Calculated properties

1. initially bare Cu(100), then modified (added Cl: 7.9 per nm²), recoil ejection of Cu from the surface, kick along the outward normal to the Cu atom, which has 8 Cu-Cu and 2 Cu-Cl bonds to the surface and lies 1.66 Å below the highest atom, 1.01 nm² cell at 0 K: r²SCAN molecular dynamics (remark: not checked against measurements) outward kinetic energy left to the CuCl2 once it has escaped (estimated after a recoil of 6.237 eV) 0.20 eV